Relaxed structures from a DFT study of the etch step (*O)SiF3 + H2O(g) → *OH + SiF3(OH)(g) (H2O breaking the last Si-O back bond; once the site has reacted with 2 HF) on α-cristobalite SiO2(101) with 4.9 NH2 per nm²

They can include metastable forms, forms that only their symmetry keeps from distorting, and reference structures, such as a clean host or a free molecule. Many lattices were held, and may come from another functional. Learned potentials proposed many of the starting structures, and made any amorphous part.

A slab (25 H, 7 N, 56 O and 31 Si atoms), relaxed in r2SCAN+rVV10 with the first 40 atoms held:
119
Lattice="12.8567 0 0 -2.0524 12.6918 0 0 0 25" pbc="T T F"
H 7.08 2.814 6
H 3.353 5.987 6
H -0.375 9.16 6
H 8.755 12.333 6
H 1.73 0.184 6.474
H 10.859 3.357 6.474
H 7.132 6.53 6.474
H 3.405 9.703 6.474
O 5.86 1.102 7.332
O 2.133 4.275 7.332
O 11.262 7.448 7.332
O 7.535 10.621 7.332
Si 6.589 2.542 7.355
Si 2.862 5.715 7.355
Si -0.866 8.888 7.355
Si 8.264 12.061 7.355
Si 2.254 0.295 7.843
O 9.267 0.518 7.774
Si 11.383 3.467 7.843
O 5.539 3.691 7.774
Si 7.656 6.64 7.843
O 1.812 6.864 7.774
Si 3.929 9.813 7.843
O 10.941 10.037 7.774
O 0 2.816 7.898
O 9.129 5.989 7.898
O 5.402 9.162 7.898
O 1.675 12.335 7.898
Si 5.232 0.017 8.345
O 2.383 1.84 8.29
Si 1.505 3.19 8.345
O 11.512 5.013 8.29
Si 10.634 6.363 8.345
O 7.785 8.186 8.29
Si 6.907 9.536 8.345
O 4.058 11.358 8.29
O 7.806 2.577 8.414
O 4.078 5.75 8.414
O 0.351 8.923 8.414
O 9.481 12.096 8.414
Si 9.106 1.721 8.847
O 10.409 2.676 8.865
Si 5.377 4.892 8.851
O 6.68 5.849 8.867
Si 1.648 8.065 8.852
O 2.956 9.022 8.873
Si 10.778 11.238 8.85
O -0.77 12.188 8.867
O 5.293 0.643 9.835
O 1.536 3.823 9.825
O 10.673 6.988 9.828
O 6.903 10.158 9.838
O 8.906 1.141 10.335
O 5.175 4.31 10.343
O 1.439 7.495 10.348
O 10.56 10.663 10.343
Si 4.644 0.485 11.308
O 0.136 2.165 11.312
Si 0.914 3.584 11.29
O 9.266 5.334 11.319
Si 10.066 6.741 11.298
O 5.653 8.379 11.313
Si 6.381 9.824 11.325
O 1.979 11.671 11.379
O 3.48 1.594 11.528
H 4.438 10.995 11.547
O -0.109 4.789 11.617
O 9.048 7.944 11.644
Si 9.47 1.32 11.843
Si -1.682 10.833 11.832
Si 5.725 4.413 11.861
O 3.487 7.004 11.943
Si 2.012 7.656 11.852
O -0.193 10.215 11.875
O 5.341 10.955 11.881
O 10.932 0.645 11.961
O 7.21 3.788 11.975
O 9.601 2.872 12.28
O 2.14 9.206 12.3
O -1.602 12.384 12.281
Si 12.45 1.065 12.372
O 2.095 3.616 12.393
Si 8.726 4.232 12.378
O 5.823 5.948 12.368
O 11.257 6.769 12.388
Si 5.011 7.342 12.386
O 7.596 9.943 12.372
Si 1.301 10.601 12.396
O 5.699 0.677 12.503
H 6.647 0.891 12.464
H 6.094 12.388 12.63
Si 3.376 2.68 12.747
O 8.405 0.615 12.847
O 4.714 3.596 12.822
Si -0.288 5.902 12.789
Si 8.9 9.075 12.8
O 1.02 6.862 12.859
O 10.219 10.014 12.86
N -0.204 1.724 13.933
N 8.929 4.891 13.938
N 5.201 8.027 13.942
N 1.387 11.233 13.958
H -0.381 2.719 14.055
H 8.745 5.883 14.071
H 4.847 8.969 14.066
H 1.364 12.241 14.094
N 3.134 1.903 14.24
N -0.532 5.152 14.299
N 8.641 8.348 14.32
H 2.168 1.819 14.537
H 11.35 5.049 14.568
H 7.666 8.265 14.589
H 12.279 1.208 14.718
H 8.581 4.363 14.728
H 4.908 7.458 14.726
H 0.986 10.744 14.743
H 3.761 2.089 15.007
H 0.042 5.419 15.083
H 9.213 8.632 15.1

A slab (25 H, 7 N, 56 O and 31 Si atoms), relaxed in r2SCAN+rVV10 with the first 40 atoms held:
119
Lattice="12.8567 0 0 -2.0524 12.6918 0 0 0 25" pbc="T T F"
H 7.08 2.814 6
H 3.353 5.987 6
H -0.375 9.16 6
H 8.755 12.333 6
H 1.73 0.184 6.474
H 10.859 3.357 6.474
H 7.132 6.53 6.474
H 3.405 9.703 6.474
O 5.86 1.102 7.332
O 2.133 4.275 7.332
O 11.262 7.448 7.332
O 7.535 10.621 7.332
Si 6.589 2.542 7.355
Si 2.862 5.715 7.355
Si -0.866 8.888 7.355
Si 8.264 12.061 7.355
Si 2.254 0.295 7.843
O 9.267 0.518 7.774
Si 11.383 3.467 7.843
O 5.539 3.691 7.774
Si 7.656 6.64 7.843
O 1.812 6.864 7.774
Si 3.929 9.813 7.843
O 10.941 10.037 7.774
O 0 2.816 7.898
O 9.129 5.989 7.898
O 5.402 9.162 7.898
O 1.675 12.335 7.898
Si 5.232 0.017 8.345
O 2.383 1.84 8.29
Si 1.505 3.19 8.345
O 11.512 5.013 8.29
Si 10.634 6.363 8.345
O 7.785 8.186 8.29
Si 6.907 9.536 8.345
O 4.058 11.358 8.29
O 7.806 2.577 8.414
O 4.078 5.75 8.414
O 0.351 8.923 8.414
O 9.481 12.096 8.414
Si 9.104 1.717 8.855
O 10.408 2.673 8.861
Si 5.377 4.89 8.854
O 6.679 5.847 8.866
Si 1.647 8.064 8.85
O 2.957 9.022 8.879
Si 10.778 11.239 8.852
O -0.77 12.19 8.867
O 5.265 0.641 9.83
O 1.552 3.836 9.819
O 10.68 7.027 9.811
O 6.892 10.162 9.836
O 1.439 7.487 10.345
O 8.916 1.141 10.35
O 5.183 4.311 10.354
O 10.569 10.675 10.351
Si 4.66 0.393 11.304
O 0.166 2.199 11.327
Si 0.955 3.609 11.296
O 9.178 5.492 11.306
Si 10.055 6.849 11.282
O 5.704 8.295 11.273
Si 6.305 9.804 11.292
O 1.883 11.63 11.306
H 4.19 10.398 11.429
O 3.591 1.55 11.639
O -0.057 4.82 11.631
O 9.087 8.098 11.601
O 5.04 10.768 11.71
Si 9.511 1.422 11.837
Si 2.016 7.653 11.846
Si 5.763 4.392 11.865
O 3.492 7.003 11.939
Si -1.716 10.87 11.854
O 10.948 0.702 12.005
O 7.258 3.788 11.951
O -0.255 10.181 11.962
O 9.732 3.02 12.068
Si 8.768 4.295 12.312
O 2.143 9.215 12.267
H 4.368 12.321 12.343
O -1.571 12.427 12.261
O 5.85 0.423 12.416
Si 12.475 1.103 12.386
O 2.169 3.618 12.367
O 5.824 5.916 12.405
O 11.256 6.803 12.362
Si 5.026 7.315 12.376
O 7.475 9.995 12.38
Si 1.263 10.585 12.386
H 7.574 1.023 12.841
Si 3.427 2.684 12.795
Si -0.294 5.937 12.786
Si 8.823 9.176 12.789
O 4.793 3.556 12.853
O 1.017 6.897 12.872
O 10.114 10.154 12.887
O 8.517 0.826 12.962
N 8.983 4.876 13.905
N 5.204 8.039 13.917
N 1.436 11.244 13.933
N -0.15 1.749 13.952
H 4.874 8.993 14.014
H -0.34 2.742 14.076
H 8.735 5.848 14.079
H 1.385 12.249 14.07
N 3.151 1.961 14.308
N -0.556 5.194 14.296
N 8.571 8.394 14.28
H 11.321 5.069 14.536
H 2.173 1.853 14.562
H 7.599 8.3 14.557
H 12.318 1.232 14.729
H 8.661 4.295 14.667
H 4.882 7.498 14.709
H 1.096 10.748 14.743
H 3.723 2.219 15.096
H -0.015 5.494 15.093
H 9.159 8.631 15.064

A slab (25 H, 7 N, 56 O and 31 Si atoms), relaxed in r2SCAN+rVV10 with the first 40 atoms held:
119
Lattice="12.8567 0 0 -2.0524 12.6918 0 0 0 25" pbc="T T F"
H 7.08 2.814 6
H 3.353 5.987 6
H -0.375 9.16 6
H 8.755 12.333 6
H 1.73 0.184 6.474
H 10.859 3.357 6.474
H 7.132 6.53 6.474
H 3.405 9.703 6.474
O 5.86 1.102 7.332
O 2.133 4.275 7.332
O 11.262 7.448 7.332
O 7.535 10.621 7.332
Si 6.589 2.542 7.355
Si 2.862 5.715 7.355
Si -0.866 8.888 7.355
Si 8.264 12.061 7.355
Si 2.254 0.294 7.843
O 9.266 0.518 7.774
Si 11.383 3.467 7.843
O 5.539 3.691 7.774
Si 7.656 6.64 7.843
O 1.812 6.864 7.774
Si 3.929 9.813 7.843
O 10.942 10.037 7.774
O 0 2.816 7.898
O 9.129 5.989 7.898
O 5.402 9.162 7.898
O 1.675 12.335 7.898
Si 5.232 0.017 8.345
O 2.383 1.84 8.29
Si 1.505 3.19 8.345
O 11.512 5.013 8.29
Si 10.634 6.363 8.345
O 7.785 8.186 8.29
Si 6.907 9.536 8.345
O 4.058 11.358 8.29
O 7.806 2.577 8.414
O 4.078 5.75 8.414
O 0.351 8.923 8.414
O 9.48 12.096 8.414
Si 1.649 8.066 8.847
Si 9.102 1.718 8.851
O 10.409 2.672 8.869
Si 5.376 4.892 8.853
O 6.683 5.844 8.868
O 2.957 9.016 8.87
Si 10.779 11.239 8.852
O -0.774 12.194 8.867
O 5.276 0.64 9.837
O 1.564 3.869 9.805
O 10.662 6.989 9.831
O 6.916 10.17 9.831
O 8.888 1.133 10.342
O 1.429 7.489 10.341
O 5.172 4.32 10.352
O 10.587 10.661 10.351
O 1.723 11.644 11.2
Si 4.563 0.372 11.256
O 0.306 2.15 11.295
Si 0.996 3.611 11.285
Si 10.084 6.735 11.312
O 5.735 8.313 11.281
Si 6.318 9.825 11.291
O 9.343 5.294 11.351
O 3.508 1.573 11.544
O -0.078 4.76 11.649
O 9.048 7.925 11.671
O 5.088 10.758 11.746
O 11.07 0.675 11.77
Si 9.558 1.245 11.811
Si 2.032 7.642 11.832
O 7.251 3.801 11.923
Si 5.759 4.399 11.858
O 3.512 7.001 11.895
Si -1.698 10.808 11.857
H 5.147 11.717 11.882
O -0.249 10.115 12.004
Si 12.548 1.06 12.314
O 9.58 2.782 12.318
O 2.144 9.192 12.287
Si 1.281 10.562 12.325
O -1.53 12.359 12.3
O 5.711 0.371 12.413
O 2.201 3.677 12.361
Si 8.762 4.181 12.379
O 5.818 5.919 12.412
O 11.298 6.779 12.379
Si 5.033 7.33 12.358
O 7.543 9.974 12.356
Si 3.428 2.679 12.737
O 4.803 3.529 12.834
Si -0.26 5.901 12.795
Si 8.838 9.083 12.793
O 8.733 0.305 12.856
O 1.064 6.84 12.858
O 10.135 10.054 12.866
H 7.088 12.133 13
H 3.398 12.54 13.187
N 1.588 11.301 13.836
N -0.194 1.718 13.885
N 8.952 4.826 13.949
N 5.179 8.061 13.902
H -0.406 2.705 14.011
H 4.822 9.009 13.959
H 1.207 12.228 14.018
H 8.727 5.809 14.084
N 3.141 1.906 14.234
N -0.515 5.17 14.314
N 8.561 8.377 14.319
H 2.154 1.826 14.471
H 11.368 5.071 14.582
H 7.584 8.278 14.578
H 12.292 1.183 14.658
H 8.604 4.283 14.728
H 4.828 7.528 14.688
H 1.546 10.734 14.671
H 3.677 2.215 15.032
H 0.061 5.442 15.096
H 9.128 8.658 15.104

A slab (25 H, 7 N, 56 O and 31 Si atoms), relaxed in r2SCAN+rVV10 with the first 40 atoms held:
119
Lattice="12.8567 0 0 -2.0524 12.6918 0 0 0 25" pbc="T T F"
H 7.08 2.814 6
H 3.353 5.987 6
H -0.375 9.16 6
H 8.755 12.333 6
H 1.73 0.184 6.474
H 10.859 3.357 6.474
H 7.132 6.53 6.474
H 3.405 9.703 6.474
O 5.86 1.102 7.332
O 2.133 4.275 7.332
O 11.262 7.448 7.332
O 7.535 10.621 7.332
Si 6.589 2.542 7.355
Si 2.862 5.715 7.355
Si -0.866 8.888 7.355
Si 8.264 12.061 7.355
Si 2.254 0.295 7.843
O 9.267 0.518 7.774
Si 11.383 3.467 7.843
O 5.539 3.691 7.774
Si 7.656 6.64 7.843
O 1.812 6.864 7.774
Si 3.929 9.813 7.843
O 10.941 10.037 7.774
O 0 2.816 7.898
O 9.129 5.989 7.898
O 5.402 9.162 7.898
O 1.675 12.335 7.898
Si 5.232 0.017 8.345
O 2.383 1.84 8.29
Si 1.505 3.19 8.345
O 11.512 5.013 8.29
Si 10.634 6.363 8.345
O 7.785 8.186 8.29
Si 6.907 9.536 8.345
O 4.058 11.358 8.29
O 7.806 2.577 8.414
O 4.078 5.75 8.414
O 0.351 8.923 8.414
O 9.481 12.096 8.414
Si 1.649 8.065 8.847
Si 9.102 1.718 8.851
O 10.408 2.673 8.868
Si 5.376 4.892 8.852
O 6.683 5.844 8.868
O 2.956 9.017 8.868
Si 10.779 11.238 8.851
O -0.775 12.194 8.866
O 5.273 0.639 9.836
O 1.565 3.867 9.805
O 10.658 6.989 9.831
O 6.915 10.171 9.83
O 8.89 1.132 10.341
O 1.431 7.489 10.341
O 5.171 4.319 10.351
O 10.587 10.66 10.35
O 1.723 11.645 11.202
Si 4.563 0.372 11.257
O 0.307 2.149 11.294
Si 0.997 3.61 11.285
Si 10.083 6.736 11.314
O 5.738 8.315 11.285
Si 6.319 9.828 11.291
O 9.339 5.298 11.353
O 3.509 1.573 11.548
O -0.078 4.759 11.646
O 9.049 7.927 11.674
O 5.089 10.76 11.748
O 11.072 0.673 11.77
Si 9.561 1.245 11.809
Si 2.034 7.641 11.833
O 7.252 3.797 11.919
Si 5.761 4.397 11.856
O 3.515 7.002 11.897
Si -1.697 10.807 11.856
H 5.142 11.72 11.876
O -0.249 10.113 12.003
Si 12.55 1.059 12.313
O 9.587 2.784 12.312
O 2.144 9.191 12.288
Si 1.281 10.561 12.326
O -1.527 12.358 12.298
O 5.714 0.372 12.41
O 2.201 3.676 12.362
Si 8.762 4.18 12.378
O 5.823 5.919 12.407
O 11.299 6.777 12.379
Si 5.036 7.329 12.358
O 7.546 9.98 12.354
Si 3.429 2.68 12.739
O 4.805 3.53 12.834
Si -0.258 5.899 12.794
Si 8.838 9.087 12.794
O 8.733 0.313 12.858
O 1.065 6.838 12.857
O 10.136 10.056 12.867
H 7.081 12.137 13
H 3.404 12.545 13.188
N 1.582 11.3 13.837
N -0.192 1.715 13.884
N 5.186 8.054 13.906
H -0.402 2.703 14.01
N 8.951 4.817 13.951
H 4.832 9.003 13.966
H 1.203 12.228 14.017
H 8.73 5.799 14.093
N 3.143 1.908 14.236
N -0.51 5.163 14.31
N 8.563 8.384 14.322
H 2.157 1.825 14.475
H 11.374 5.06 14.582
H 7.584 8.267 14.565
H 12.295 1.181 14.659
H 8.608 4.269 14.728
H 4.832 7.519 14.689
H 1.536 10.734 14.673
H 3.682 2.213 15.034
H 0.068 5.43 15.093
H 9.103 8.704 15.111
